Computed values

Sn<sub>Cd</sub> in CdTe (in its lowest form at each charge) was studied in hybrid DFT (HSE06) (remark: not checked against measurements), where its Ω<sub>rel</sub> for q = +1 with E<sub>F</sub> at the valence-band maximum equals 16.6 Å^3, its trace of the relaxation volume tensor for q = +1, E<sub>F</sub> at the CBM equals 30.4 Å^3, its slope of defect formation energy vs. (001) biaxial tensile strain, charge state +1, Fermi level at VBM equals -29 meV/% and its ∂E<sub>form</sub>/∂ε for [110] uniaxial loading with free lateral relaxation, tensile strain positive, charge +1, Fermi energy at the VBM equals -14 meV/%.

Within r2SCAN+rVV10, one Ar atom on free-standing monolayer 1H-MoS2 with a vacancy of one Mo and three of its S neighbours (cut from the upper face) (at the transition state for passing through) (remark: the defect has reconstructed, with an atom moved to another site) is found to have a max. harmonic vib. freq. of the guest (frozen host) of 240 cm-1 and a 2nd highest harmonic vibrational frequency of the guest (sheet fixed) of 154 cm-1.

P<sub>Ga</sub> in GaP (charge +1, Td symmetry, local vibrational mode: the 2nd highest of 2, 3-fold degenerate, in a phonon gap) was studied in DFT (r2SCAN) (remark: the cell may be too small), where its proportion of the vibrational mode's kinetic energy localised on the phosphorus of the defect equals 0.37, its mode KE fraction on P at 2.34 Å from the defect P (maximum over 2 such atoms) equals 0.07, its fraction of the mode's kinetic energy on a P atom 2.34 Å from the defect P (smaller fraction of 2 such atoms) equals 0.07, its mode KE fraction on P at 2.33 Å from the defect P (maximum over 2 such atoms) equals 0.06 and its fraction of the mode's kinetic energy on a P atom 2.33 Å from the defect P (smaller fraction of 2 such atoms) equals 0.06.

Within r2SCAN+rVV10, the ligand transfer F* + Zn(CH3)2 → CH3* + ZnF(CH3), which hands CH3 to a top La atom (originally bonded to 9 F) on LaF<sub>3</sub> (0001) surface (1.33 nm² cell) (remark: not checked against measurements; the ligand ends on another atom) is found to have an energy of the separated products relative to the separated reactants of 1.86 eV and an E<sub>des</sub> of the gaseous product of 0.99 eV.

Within hybrid DFT (HSE06), the (Hf<sub>Al</sub> + Zn<sub>Al</sub>) complex in alpha-Al<sub>2</sub>O<sub>3</sub> (R-3c, rhombohedral) (charge +1, spin 1/2, about C1 symmetry, nucleus: O with 3 Al at 1.84 to 1.94 Å and 1 Zn at 1.91 Å, 3.08 Å from the atom with the most spin) (remark: HSE06, which gave the structure, may spread the hole too far) is found to have an isotropic hyperfine parameter a for ¹⁷O of -4.32 MHz, an anisotropic part b of the ¹⁷O hyperfine interaction (A∥ = a<sub>iso</sub> + 2b) of -10.2 MHz, a nuclear quadrupole coupling constant of ¹⁷O of 2.30 MHz, a η<sub>EFG</sub> of 0.73, a spin-up minus spin-down electron count in the atom's Voronoi cell of 0.057 electrons and a s contribution to the site's PAW-sphere spin magnetisation of 0.001 electrons.

A C atom (bonded to H, 2 C and Hf; one of 10 alike) of intact adsorbed HfCp2Cl2 on clean TiN(100) (coverage 0.86 per nm²) was studied in r2SCAN ΔSCF on r2SCAN+rVV10 geometries (remark: not checked against measurements; the hole is probably overscreened in this small cell; a charge-transfer final state, so the main line may lie higher), where its core-level C 1s binding-energy shift (relative to C bonded to H, 2 C and Hf in gaseous HfCp2Cl2, after adding the adsorbate-free surface's work function) equals -2.44 eV and its final-state (screening) part of the C 1s shift (relative to C bonded to H, 2 C and Hf in gaseous HfCp2Cl2, after adding the adsorbate-free surface's work function) equals -2.39 eV.

N on O's site next to interstitial H in rhombohedral LaAlO3 (R-3c) (in its lowest form at each charge) was studied in hybrid DFT (HSE06) (remark: rough, as the host's stress is far from linear; the pair may not be bound; not checked against measurements), where its Ω<sub>rel</sub> for q = -2 with E<sub>F</sub> at the valence-band maximum equals 9.8 Å^3, its trace of the relaxation volume tensor for q = -2, E<sub>F</sub> at the CBM equals 12.7 Å^3, its slope of defect formation energy vs. (001) biaxial tensile strain, charge state -2, Fermi level at VBM equals -84 meV/%, its strain sensitivity of the defect formation energy under [100] uniaxial tensile stress, signed minimum over orientations (q = -2, Fermi level at VBM) equals -126 meV/% and its upper limit over orientations of the formation energy vs. tensile strain slope, uniaxial stress along [100], charge -2, Fermi energy at the valence band edge equals 48 meV/%.

An O atom (in O3Ru; bonded to Ru) of the adsorbed product of the step RuO4 → RuO3* + O* on bare (111)-oriented iridium surface (coverage 0.98 per nm²) was studied in r2SCAN on r2SCAN+rVV10 geometries (remark: the product may have lower forms), where its ground-state q<sub>Bader</sub>(O) equals -0.60 e, its atoms-in-molecules (AIM) charge on O with the core vacancy present and its charge counted equals -0.50 e and its Bader electron gain ΔN of the adsorbate in response to core ionization (overestimates the transferred charge) equals 0.93.

The etch step (*Ge)(*GeH)2GeBr + Br2(g) → (*GeH)2GeBr2 + *GeBr (Br2 breaking the Ge-Ge back bond) on Ge(110) with a full layer of H, one on each top Ge atom (1.36 nm² cell) was studied in RPBE//r2SCAN+rVV10 (remark: not checked against measurements), where its pre-reaction adsorption energy, negative for a bound state equals -0.03 eV and its energy of the product relative to the separated reactants equals -0.68 eV.

A C atom (in C7H19N2Sn; bonded to 3 H and C; one of 2 alike) of the adsorbed product of the step O-H* + Sn(iPr)(NMe2)3 → O-Sn(iPr)(NMe2)2* + HNMe2 on hydroxylated wurtzite ZnO(0001), with 5.6 bridging OH per nm² (coverage 0.92 per nm²) was studied in r2SCAN ΔSCF on r2SCAN+rVV10 geometries (remark: not checked against measurements; the slab has an unscreened polarization field; the product may have lower forms), where its core-level C 1s binding-energy shift (relative to C bonded to 3 H and C in gaseous Sn(iPr)(NMe2)3) equals -1.53 eV, its initial-state part of the C 1s shift (relative to C bonded to 3 H and C in gaseous Sn(iPr)(NMe2)3) equals -0.65 eV and its final-state (screening) part of the C 1s shift (relative to C bonded to 3 H and C in gaseous Sn(iPr)(NMe2)3) equals -0.88 eV.

The band of the Ge-H stretch of GeH bonded to three Si (one mode per cell) at the reacting site before the step H* + H* → H2(g) (at an adatom and the nearest rest atom (Si-H and Ge-H)) on otherwise clean Si(111)-2×2 with adatoms (1.5 nm² cell) was studied in rev-vdW-DF2 (remark: not checked against measurements), where its infrared intensity I<sub>⊥</sub> (per cell, field perpendicular to the surface plane) equals 13 km/mol.

Within rev-vdW-DF2, the Langmuir–Hinshelwood step N<sub>2</sub>H<sub>4</sub>* + O* → NH<sub>2</sub>NH* + OH* on the (10-15) surface of Ru precovered with 8.9 O per nm² (1.35 nm² cell) (remark: the layer rearranges into a higher form than its reference, and a lower one may exist; the search may have missed a lower arrangement of the layer) is found to have a N–H distance in the transition state, breaking bond of 1.40 Å, a H-O bond length in the transition state (forming bond) of 1.14 Å, a rigid-slab imaginary frequency at the first-order saddle point, given as a positive number of 584 cm-1, a Bader charge on the adsorbate in the transition state (net) of -0.51 e and a ZPE(TS) − ZPE(reactant state) of -0.13 eV.

Within LAK on r2SCAN geometries, an O atom (bonded to 3 In and 1 Zn; 3.31 Å from the defect) at an O vacancy (charge +2; the missing O was bonded to 4 In; nearest metals In at 2.3 Å, In at 2.7 Å, In at 2.7 Å, In at 2.9 Å and In at 3.5 Å) in amorphous In-Zn oxide (In:Zn = 5:1) (remark: such values missed their lab check; a learned potential made the glass; includes a lasting rearrangement of the glass) is found to have a ¹⁷O quadrupolar coupling constant C_Q of 3.12 MHz.

Within DFT (r2SCAN), an O atom (bonded to 2 Ga and 1 Zn; 2.82 Å from the defect) at an O vacancy holding one H (charge +1; as H on metal; the missing O was bonded to 3 Ga; nearest metals Ga at 1.8 Å, Ga at 1.9 Å, Ga at 2.9 Å, Ga at 3.5 Å and Zn at 3.5 Å) in amorphous Ga-Zn-O with Ga:Zn = 2:1 (remark: not checked against measurements; a learned potential made the glass; without the cell's charged background, about 0.2 eV higher per unit of positive charge; with the core hole its sign may differ) is found to have an initial-state O 1s core-level shift (CLS) from the mean O binding energy in the defect-free film of -0.19 eV and a defect-induced initial-state shift in the O 1s binding energy of the same atom of 0.10 eV.

Within PBEsol at r2SCAN's lattice, the (Si<sub>Y</sub> + Zr<sub>Y</sub>) complex in bixbyite Y<sub>2</sub>O<sub>3</sub> (charge -1, C1 symmetry) is found to have an average distance between the defect Si atom and 2 neighboring O atoms of 1.733 Å.

An O atom (bonded to 1 In and 2 Ga; 3.83 Å from the defect) at interstitial H (charge -1; as a hydroxyl; nearest metals Ga at 2.5 Å, Ga at 2.6 Å, In at 2.6 Å, Ga at 2.8 Å and In at 2.8 Å) in amorphous In-Ga-O with In:Ga = 1:2 was studied in LAK on r2SCAN geometries (remark: such values missed their lab check; a learned potential made the glass; metals trap two of the electrons, and in HSE06 such forms are almost never as stable as charge +1; includes a lasting rearrangement of the glass), where its ¹⁷O quadrupolar coupling constant C_Q equals 4.98 MHz.

Within optB88-vdW//rev-vdW-DF2, the reaction CH3I* → CH3* + I* on Al-terminated D023-ZrAl3(110) (remark: not checked against measurements) is found to have a reaction energy relative to isolated adsorbed species, without coadsorbate interactions of -1.89 eV.

Within rev-vdW-DF2, H adsorbed at the Ni termination of δ-Ni<sub>2</sub>Si(100) (b < a < c axis convention) in the presence of 2.9 pre-adsorbed PF<sub>3</sub> per nm² (1.05 nm² cell) is found to have a q<sub>Bader</sub>(ads) of -0.22 e, a work function change upon adsorption, ΔΦ of 0.03 eV and a highest harmonic wavenumber of the adsorbate of 1299 cm-1.

Within rev-vdW-DF2, adsorbed SiHCl<sub>2</sub> on Si-terminated TaSi<sub>2</sub>(10-12) carrying 9.2 pre-adsorbed Cl per nm² (1.53 nm² cell) (remark: the surface itself rearranges; the layer rearranges into a higher form than its reference, and a lower one may exist; an adsorbed state may be short-lived; the layer has a lower arrangement that the search missed; may include a further rebuilding of the surface; the layer is metastable) is found to have a shortest silicon-silicon bond from adsorbate to surface of 2.39 Å, a longest Cl-Si bond length in the adsorbate of 2.07 Å and an adsorbate Si–H bond length of 1.48 Å.

Within r2SCAN+rVV10, the reaction O-AlEt2* + OH → O-AlEt(OH)* + Et (ligand's substitution by a radical; following O-H* + AlEt3 → O-AlEt2* + C2H6; the grafted Al is bonded to one O and one OH of the surface) on α-cristobalite SiO<sub>2</sub>(101) with single silanols (one OH per surface Si) at 4.9 per nm² (1.63 nm² cell) (remark: not checked against measurements; the surface has already gained unpaired spins) is found to have an E<sub>a</sub> from the adsorbed state of 0.06 eV.

A surface Cu atom (bonded to O, and to Cl of the adsorbate; 0.7 Å below the adsorbate-free surface's top heavy atom; Cu-O 1.85 Å, Cu-adsorbate Cl 2.10 Å) beside reacted SiCl4 (split into Cl3Si (on Cu and O) and Cl (on Cu)) on clean Cu<sub>2</sub>O(111) (coverage 0.81 per nm²) was studied in HSE06 ΔSCF on r2SCAN+rVV10 geometries (remark: its lab check passed, but had no case like this; another termination may be more stable; the surface is metastable, as it has a lower form; includes a rearrangement of the slab; other products may be lower; less sure for a transition metal in a compound), where its XPS chemical shift of Cu 2p3/2 from the substrate component equals 0.33 eV.

the gas-phase formation of V(OOH)Cl<sub>3</sub> and HCl from VCl<sub>4</sub> and H<sub>2</sub>O<sub>2</sub> by protonolysis was studied in transition-state theory with Eckart tunneling on ωB97M-V//ωB97X-D3(BJ) (remark: this method missed its lab check on rates), where its log10 of the bimolecular rate constant in cm³/(molecule·s) at 100 °C (high-pressure limit) equals -17.7, its log10 of the bimolecular rate constant in cm³/(molecule·s) at 200 °C (high-pressure limit) equals -16.9, its log10 of the bimolecular rate constant in cm³/(molecule·s) at 300 °C (high-pressure limit) equals -16.4 and its log10 of the bimolecular rate constant in cm³/(molecule·s) at 400 °C (high-pressure limit) equals -16.0.

Within r2SCAN on HSE06 geometries, the (O<sub>N</sub> + Ti<sub>Al</sub>) complex in AlN (charge +1, spin 1/2, about Cs symmetry, nucleus: Al with 4 N at 1.87 to 1.90 Å, 3.16 Å from the atom with the most spin, mean of 2 alike) is found to have a ²⁷Al quadrupolar coupling constant of -2.15 MHz and a spin-up minus spin-down electron count in the atom's Voronoi cell of 0.004 electrons.

The (Be<sub>Ga</sub> + Si<sub>Ga</sub>) complex in β-Ga<sub>2</sub>O<sub>3</sub> (in its lowest form at each charge) was studied in hybrid DFT (HSE06) (remark: not checked against measurements), where its change in defect formation energy at -1.5% volumetric strain under hydrostatic deformation, charge state 0 equals -218 meV, its change in defect formation energy at +1.5% volumetric strain under hydrostatic deformation, charge state 0 equals 207 meV, its formation enthalpy change of the defect in charge state 0 with -2% equibiaxial strain in the (001) plane equals -355 meV, its formation enthalpy change of the defect in charge state 0 with +2% equibiaxial strain in the (001) plane equals 329 meV, its ΔE^f (q = 0, σ ∥ [100], ε = -1%) equals -15 meV and its ΔE^f (q = 0, σ ∥ [100], ε = +1%) equals 12 meV.

An In atom (neighbours O at 2.05, 2.09, 2.13, 2.18, 2.30 and 2.36 Å; nearest metal Ga at 2.99 Å; 2.71 Å from the defect) at an O vacancy with one H 3.1 Å away (charge 0; as a hydroxyl; the missing O was bonded to 1 In and 2 Ga; the metals nearest to the vacant site are Ga at 1.5 Å, Ga at 1.5 Å, Ga at 3.0 Å, In at 3.0 Å and In at 3.4 Å) in amorphous In-Ga-O with In:Ga = 1:5 was studied in HSE06 on r2SCAN geometries (remark: a learned potential made the glass; this form is never the stable one in HSE06), where its atomic s spin population ρ<sub>s</sub> in the PAW sphere equals 0.002 electrons, its p-projected spin density integrated over the atomic PAW sphere equals 0.001 electrons and its d spin density integrated over the atom's PAW sphere equals 0.001 electrons.

Within rev-vdW-DF2//r2SCAN+rVV10, the reaction H2O(g) → OH* + H* (dissociative adsorption; OH goes to the In atom and H to the As atom) at a threefold atom at the trench's edge and the dimer atom that it bears (bare In and bare As) on clean (001) surface of InAs in the β2(2×4) structure (2.96 nm² cell) (remark: r2SCAN+rVV10 missed its lab check on barriers) is found to have an E<sub>a</sub> from the adsorbed state of 1.31 eV, an E<sub>TS</sub> − E(separated reactants) of 0.68 eV and a reverse barrier height E<sub>b</sub>,rev of 0.69 eV.

A C atom (in C3H9Si; bonded to 3 H and Si; one of 3 alike) of reacted SiMe3F (split into C3H9Si (on O) and F (on Zr)) on bare monoclinic ZrO2(-111) (coverage 0.75 per nm²) was studied in r2SCAN on r2SCAN+rVV10 geometries (remark: other products may be lower), where its ground-state q<sub>Bader</sub>(C) equals -0.77 e, its atoms-in-molecules (AIM) charge on C with the core vacancy present and its charge counted equals -1.42 e, its Bader electron gain ΔN of the adsorbate in response to core ionization (overestimates the transferred charge) equals 0.13 and its max–min spread in initial-state C 1s chemical shifts among like atoms equals 0.36 eV.

CH<sub>3</sub> adsorbed on Co/Si-terminated CoSi(100) precovered with 0.6 iPr-dad per nm² (1.56 nm² cell, iPr-dad: 1,4-diisopropyl-1,4-diazabutadiene) was studied in rev-vdW-DF2 (remark: this method missed its lab check on clean surfaces), where its E<sub>ads</sub> (negative if bound) equals -2.31 eV.

gaseous Hf(SiH3)(NMe2)3 (name: tris(dimethylamido)(silyl)hafnium) was studied in ωB97M-V//ωB97X-D3(BJ) (remark: not checked against measurements; the ion is at best metastable; a dipole-bound anion wouldn't show in this basis), where its adiabatic electron affinity equals -0.22 eV.

Within hybrid DFT (HSE06), a silicon vacancy near the interface of SiO<sub>2</sub> with the (001) surface of relaxed Si<sub>0.75</sub>Ge<sub>0.25</sub> (7.9 Å into the Si0.75Ge0.25 from interface 1, at a site bonded to 1 Ge + 3 Si) (remark: one site in one model) is found to have a net spin magnetic moment in charge state +2 of 0.00 μ_B and a shortest distance between neighboring atoms across the vacancy, Si-Ge, charge state +2 of 3.71 Å.

Within HSE06-D3(BJ)//r2SCAN+rVV10, the etch step (*C)2(*CH)CH + H2O(g) → (*C)2(*CH)C(OH) + H2(g) (H2O replacing H) on diamond(100)(2×1) with a single H on every dimer atom (1.01 nm² cell) (remark: r2SCAN+rVV10 missed its lab check on barriers) is found to have an E<sub>a</sub> (from the adsorbed state) of 4.78 eV, an energy of the transition state with respect to the infinitely separated reactants of 4.67 eV, a backward barrier from the surface-bound products of 3.83 eV and an overall barrier height (greatest energy of any state above any preceding one, desorption steps included) of 4.78 eV.

Within r2SCAN+rVV10, rock salt Al0.67Sc0.33N with Ca on 8.33% of the cation sites and Si on 8.33% of the cation sites (stress-free, one quasi-random Al24Sc16Si4Ca4N48 cell) is found to have a mean q<sub>B</sub>(Al) of 2.51 e, a mean q<sub>B</sub>(Sc) of 1.89 e, a mean q<sub>B</sub>(Ca) of 1.38 e, a mean q<sub>B</sub>(Si) of 3.03 e and a mean q<sub>B</sub>(N) of -2.25 e.